When Fe₃AlNi₂ [P3m1] is calculated with PET-OMat-S (machine-learned potential), the E_form is -0.04 eV per atom.